First-principles data

H3PO4-assisted Si(NH2)2(OH)-N(SiH3)2 + H2O reaction (aqueous Si–N cleavage, silicon nitride cluster model), with 3 extra explicit water molecules and 1 M etchant, via an associative route / PBE0-D3(BJ)/SMD//B3LYP-D4 (remark: this method missed its lab check; in ωB97M-V/SMD it lies below a neighboring minimum, so is no barrier from that side) / Gibbs free energy of the fourth transition state (H transfer) relative to the separated reactants at 25 °C: -58.7 kJ mol⁻¹ / Gibbs energy of the seventh transition state relative to the separated reactants (H transfer, 25 °C): -9.2 kJ/mol
bare alpha-Al2O3 (0001), Cl atom (in Cl3Si; bonded to Si; one of 2 alike) of reacted SiCl4 (split into Cl3Si (on Al and O) and Cl (on Al)), areal coverage of 0.73 per square nanometer / PBEsol ΔSCF on r2SCAN+rVV10 geometries (remark: not checked against measurements; other products may be lower) / Cl 2p3/2 core-level shift with respect to Si-bound Cl in gaseous SiCl4: -1.58 eV
amorphous HfO2 with 6.7 OH per 100 Å² of surface, reaction MoO2Cl2 → MoO2Cl* + Cl* at a full inhibitor layer of aniline (bound by aniline + OH* → C6H6N* + H2O; 4.2 per nm²), lateral cell area: 1.19 nm² / HSE06-D3(BJ)//r2SCAN+rVV10 (remark: not checked against measurements; an unconfirmed saddle; one patch of a glass that a learned potential made) / apparent activation energy relative to the separated reactants: 0.74 eV / activation barrier from the adsorbed state: 1.32 eV / ΔETS = ETS(with inhibitor) − ETS(without inhibitor), best site on each surface: 2.58 eV
(101) face of alpha-cristobalite SiO2 carrying 4.9 hydroxyls per square nanometre as single silanols, N atom (in C6H18HfN3; bonded to 2 C and Hf; one of 3 alike) of the adsorbed product of the step O-H* + HfCp(NMe2)3 → O-Hf(NMe2)3* + CpH, areal coverage of 0.61 per square nanometer / r2SCAN+rVV10 (remark: the product may have lower forms) / d(N–C): 1.45 angstrom / d(N–Hf): 2.03 angstrom / height relative to the topmost heavy atom of the surface before adsorption: 2.3 angstrom
dissociation of adsorbed CH3CH2CH3 into adsorbed CH3CH2CH2 and H on Rh(111) / r2SCAN+rVV10//rev-vdW-DF2 (remark: the same calculation in rev-vdW-DF2 missed its lab check; the slab's lower magnetic state isn't used) / energy barrier for the surface reaction from the adsorbed initial state: 0.60 eV / transition-state level on the energy profile, with the gas-phase reactant as zero: 0.02 eV
reaction Ru(CH2CHCHCH2)(PhEt)(g) + 11/3 O3(g) → Ru(s) + PhEt(g) + 4 CO2(g) + 3 H2O(g), PhEt: ethylbenzene / ωB97M-V with measured sublimation enthalpies (remark: this method missed its lab check) / reaction enthalpy at 298 K: -32.51 eV
solid Al2(C12H18N2O2)(Me)4 (C12H18N2O2 has SMILES CC([O-])=CC(C)=NCCN=C(C)C=C(C)[O-]), P-1 phase, molecular solid, 1 formula unit in each primitive cell / PBE0-D4//rev-vdW-DF2 (remark: the same calculation in rev-vdW-DF2 missed its lab check on differences between like compounds) / sublimation energy at 0 K without ZPE: 141.4 kJ mol⁻¹ / molar enthalpy of sublimation at T = 298 K: 136.3 kJ mol⁻¹ / D4 dispersion contribution to the static sublimation energy: 150.9 kJ mol⁻¹
the gas-phase dissociative electron attachment e⁻ + BH2(vinyl) → BH(vinyl) + H⁻ / r2SCAN-D4//ωB97X-D3(BJ) (remark: not checked against measurements) / thermochemical threshold at 0 K: 3.39 eV
the reaction Ni(CH2CHCH2)Cp(g) + 2 SiH3CH3(g) → NiSi2(s) + 5 C2H2(g) + 6 H2(g) / r2SCAN+rVV10//rev-vdW-DF2 (remark: this method missed its lab check, putting depositions too far uphill) / E_elec(products) − E_elec(reactants): 11.69 eV / Gibbs free energy of reaction at 200 °C and 1 bar partial pressure of each gas: 5.56 eV / Gibbs free energy of reaction at 300 °C and 1 bar partial pressure of each gas: 4.50 eV / Gibbs free energy of reaction at 400 °C and 1 bar partial pressure of each gas: 3.41 eV
BC/RhAl(110) with mixed Al/Rh termination / optB88-vdW//rev-vdW-DF2 (remark: the same calculation in rev-vdW-DF2 missed its lab check) / ΔEf (vs. BH3(g), CH4(g), H2(g)): 1.64 eV
amorphous In-Zn oxide (In:Zn = 1:1), O atom (bonded to 1 In and 3 Zn; 3.39 Å from the defect) at an O vacancy (charge 0; the missing O was bonded to 3 In; nearest metals In at 1.8 Å, In at 1.9 Å, In at 2.7 Å, Zn at 3.0 Å and Zn at 3.3 Å) / r2SCAN meta-GGA (remark: not checked against measurements; a learned potential made the glass; with the core hole its sign may differ) / O 1s binding energy shift in the initial-state approximation, relative to the O mean in the pristine film: 0.19 eV / change in the atom's initial-state O 1s binding energy on introducing the defect: 0.12 eV
amorphous InGaZnO4 of low density (4.75 g/cm³), O atom (bonded to 2 Ga and 1 Zn; 3.53 Å from the defect) at an O vacancy (charge +2; the missing O was bonded to 1 In and 2 Ga; nearest metals In at 2.0 Å, Ga at 2.7 Å, Ga at 3.0 Å, Ga at 3.2 Å and Ga at 3.7 Å) / LAK on r2SCAN geometries (remark: such values missed their lab check; a learned potential made the glass; includes a lasting rearrangement of the glass) / ¹⁷O quadrupolar coupling constant C_Q: 3.95 MHz
Si-site Mn at the (110) twin boundary in NiSi (MnP structure type), solute coverage of one atom per 0.68 nm² / GGA-PBEsol (remark: not checked against measurements; the fracture surfaces are metastable) / solute-induced change in the work of separation per solute atom in the Rice-Wang model, lowest-energy site on either fracture surface (negative = embrittling): -0.17 eV
beta-Si3N4, Si vacancy, charge 0, spin 1, about Cs symmetry, nucleus: Si with 4 N at 1.70 to 1.74 Å, 1.7 Å from the atom with the most spin, mean of 2 alike / PBEsol on HSE06 geometries (remark: the isotropic part lacks core polarization) / isotropic HFCC of ²⁹Si: 10.7 MHz / silicon-29 dipolar hyperfine coupling constant (A∥ − A_iso)/2: -0.53 MHz
B4 ZnO, native Zn interstitial, charge-state-specific ground-state geometry / DD-r2SCAN (remark: not checked against measurements) / charge-state +2 relaxation volume, Fermi level pinned to the valence band edge: 13.0 Å^3 / relaxation volume ΔV_rel of the +2 charge state, Fermi energy at the conduction band edge: 17.9 Å^3 / rate of change of the formation energy with equibiaxial tensile strain in (001), charge +2, Fermi level at the top of the valence band: -189 meV/% / strain derivative of the defect formation energy under uniaxial tension along [100], charge state +2, Fermi level at the VBM: -52 meV/%
a free-standing (-101) film of 8 cation layers cut from monoclinic (P21/c) ZrO2, with 5 H2O taken up on each face per 35 Å² cell / PBEsol on r2SCAN+rVV10 geometries (remark: not checked against measurements) / excess energy over the bulk monoclinic (P21/c) polymorph and free H2O molecules at 0 K: -261.5 meV per cation
Mo(110), with half a layer of O in threefold hollows (2×1), band of the symmetric Mo-O stretch of O bonded to three Mo (mixed with the motion of the slab's own bonds; 8 modes per cell), lateral cell size 1.1 nm² / rev-vdW-DF2 (remark: not checked against measurements) / out-of-plane IR intensity per cell: 35 km/mol
gas-phase dissociation dmp → CH2NMe2 + C2H4, parent molecule: 3-dimethylaminopropyl radical / r2SCAN-D4//ωB97X-D3(BJ) (remark: not checked against measurements) / energy required to break the bond at T = 0 K: 0.68 eV
Ga-Zn-O in the amorphous phase (Ga:Zn at. ratio 1:1), O atom (bonded to 1 Ga and 2 Zn; 3.97 Å from the defect) at an O vacancy holding one H (charge +1; as H on metal; the missing O was bonded to 2 Ga and 1 Zn; nearest metals Zn at 1.9 Å, Ga at 2.1 Å, Ga at 2.2 Å, Ga at 3.2 Å and Zn at 3.2 Å) / r2SCAN meta-GGA (remark: not checked against measurements; a learned potential made the glass; without the cell's charged background, about 0.2 eV higher per unit of positive charge; with the core hole its sign may differ) / O 1s binding energy shift in the initial-state approximation, relative to the O mean in the pristine film: -0.45 eV / change in the atom's initial-state O 1s binding energy on introducing the defect: -0.17 eV
La/Li-substituted SrTiO3 in the perovskite structure (1 Sr-site La and 1 Sr-site Li per 4 f.u.), space group Cm, lowest-energy configuration sampled, fully relaxed at zero pressure / r2SCAN+rVV10 (remark: not checked against measurements) / effective coordination number (ECoN) of Li: 4.9 / maximum deviation of lithium from its ideal crystallographic position: 1.00 angstrom / average bond length dav of La: 2.613 angstrom / minimum first-shell bond length R_min of La: 2.537 angstrom / effective coordination number (ECoN) of La: 9.9 / maximum deviation of lanthanum from its ideal crystallographic position: 0.17 angstrom
4H-SiC in P63mc, As on Si's site next to a vacancy of C, on the hexagonal site of C and the hexagonal site of Si, net spin 1 μB at charge +2 and 0 μB at charge +1 / r2SCAN meta-GGA (remark: such values missed their lab check) / photoluminescence linewidth at 0 K for recombination of a conduction-band electron with the defect in charge state +2: 0.35 eV
antipolar Pbca phase of ZrO2 with Sc substituted on 6.25% of the cation sites and 1.56% of the O sites vacant for charge compensation, film constrained in plane to the (111) net of the polar phase, biaxially strained by -2%, own lowest-energy orientation, alloy modeled by one Zr30Sc2O63 SQS / GGA-PBEsol (remark: not checked against measurements) / energy referenced to the polar Pca21 film: -12.3 meV per formula unit
cubic In2O3, W interstitial / G0W0 from r2SCAN + r2SCAN relaxation energies (remark: a lower state may be missing; spin-orbit coupling matters here, and is left out; less sure for a partly filled d or f shell; an unsure finite-size correction; the host's gap may be too narrow; not converged with the cell's size; not checked against measurements) / (4+/5+) thermodynamic transition level above the valence band edge: 1.91 eV
Si-N bond breaking by H2O (aqueous, Si3N4 cluster model Si(NHSiH3)2(NH2)-NH2), associative route in pure H₂O, 3 explicit waters in addition to the reactants / r2SCAN-D4/SMD//B3LYP-D4 (remark: this method missed its lab check; the change with temperature is unreliable; ωB97M-V's Si-N barriers are far below those from measured etch rates) / log10(k_Eyring/s⁻¹) per bond at 80 °C in pure water: 1.2 / log10(k_Eyring/s⁻¹) per bond at 160 °C in pure water: 1.8
Na + Mg system (two neutral atoms in free space), lowest electronic state found, positive when Mg carries the partial positive charge / scalar-relativistic r2SCAN / electric dipole moment μ(r = 0.8 Å): -1.32 D / electric dipole moment μ(r = 0.9 Å): -1.58 D / electric dipole moment μ(r = 1 Å): -1.76 D / electric dipole moment μ(r = 1.1 Å): -1.92 D / electric dipole moment μ(r = 1.2 Å): -2.08 D / electric dipole moment μ(r = 1.3 Å): -2.22 D
Ga-Zn-O in the amorphous phase (Ga:Zn at. ratio 1:5), O atom (of a hydroxyl; neighbours Zn at 2.02 Å (which has 4 O), Zn at 2.11 Å (5 O), Zn at 2.12 Å (4 O); H at 0.968 Å; 0.97 Å from the defect) at interstitial H (charge +1; as a hydroxyl; nearest metals Zn at 2.3 Å, Zn at 2.4 Å, Zn at 2.5 Å, Zn at 2.7 Å and Zn at 2.7 Å) / LAK ΔSCF on r2SCAN geometries (remark: a learned potential made the glass; includes a lasting rearrangement of the glass; without the cell's charged background, about 0.2 eV higher per unit of positive charge) / core-electron binding energy shift ΔCEBE of O 1s from the O mean in the defect-free film: 1.42 eV
Si4O5N2/Si(001) interface, Si dangling bond (backed by three Si, a centre of the Pb family) near the interface, 0.9 Å into the Si from interface 1, total charge 0, reaction: Si• + H2 → Si-H + H / HISS (remark: one path at one site in one model; the released atom ends up bonded, not free; the reactants have a lower arrangement; the same calculation in HSE06 missed its lab check) / activation energy of the forward reaction: 0.36 eV / EFS − EIS: -0.07 eV
the reaction Ti(CH3NCH2)(N(CH3)2)3* → Ti(N(CH3)2)3* + CH3NCH2* on Si-terminated C54-TiSi2(111) / r2SCAN+rVV10//rev-vdW-DF2 (remark: this method puts whole depositions too far uphill) / energy of reaction with all species adsorbed separately: -0.65 eV
beta-Ga2O3 in C2/m, Cr at the Ga position, octahedral Ga position, charge q = 0, spin moment 3 μB, defect density 1e20 cm⁻³, isotropic average / HSE06 (partly with r2SCAN force constants) + T-matrix and Boltzmann transport (remark: the same calculation in r2SCAN missed its lab check; leaves out scattering by the defect's spin or reorientation) / κL at 200 K: 26.4 W/mK / κL at 400 K: 11.4 W/mK / κL at 600 K: 7.44 W/mK
monolayer Cl-terminated Si(111) (one Cl per top Si atom) after uptake of a further 3.5 Cl atoms per nm², removal of one surface atom as SiCl4(g), lateral cell area of 1.15 nm² / rev-vdW-DF2//r2SCAN+rVV10 (remark: not checked against measurements; a rebuilt layer, which a real surface needn't reach; an upper bound) / removal energy at the easiest site found, with any ligands taken from the surface: 1.22 eV
the aqueous cleavage of the Si-O bond of Si(OSiH3)3-OSiH3 (a cluster model of SiO2) by water, 3 further explicit waters, in pure water, associative path / ωB97M-V/SMD//B3LYP-D4 (remark: this method missed its lab check) / gas-phase electronic energy term in the Gibbs free energy barrier ΔG‡ at 25 °C: 26.9 kJ mol⁻¹ / implicit solvation term in ΔG‡ (25 °C): -14.0 kJ mol⁻¹ / ZPE correction to the activation free energy at 25 °C: 14.7 kJ mol⁻¹ / thermal contribution to the activation enthalpy (excluding zero-point energy) at 25 °C: -7.3 kJ mol⁻¹ / −TΔS contribution to ΔG‡ at 25 °C: 68.6 kJ mol⁻¹
amorphous multicomponent oxide with In, Ga and Zn cations in a mole ratio of 5:1:3, O atom (neighbours Zn at 2.08 Å (which has 4 O), In at 2.14 Å (5 O), In at 2.15 Å (5 O), In at 2.28 Å (6 O); 2.69 Å from the defect) at an O vacancy (charge 0; the missing O was bonded to 2 In and 2 Zn; nearest metals In at 1.4 Å, Zn at 1.8 Å, Zn at 2.6 Å, In at 2.6 Å and Zn at 3.1 Å), 1 eV broadening, energies calibrated against the measured ZnO peak / LAK with a full core hole on r2SCAN geometries (remark: not checked against measurements; a learned potential made the glass) / O K-edge absorption intensity at the top of peak 1 of 3 (as a cross section): 0.78 Mb / absolute height of the 2nd of 3 peaks in the oxygen K-edge absorption spectrum: 0.89 Mb / O K-edge XAS peak height (absolute cross section, 3rd of 3 peaks): 0.59 Mb